Simulation summary

According to r2SCAN, SnRh5YP2 (space group P4/mmm, #123) has an yttrium 4d occupation number per atom of 2.0, a centroid of the occupied Y 4d PDOS (EF = 0) of -3.73 eV, a rhodium 4d occupation number per atom of 8.3, a centroid of the occupied Rh 4d PDOS (EF = 0) of -2.86 eV, a tin 5s occupation number per atom of 1.4 and a centroid of the occupied Sn 5s PDOS (EF = 0) of -8.09 eV.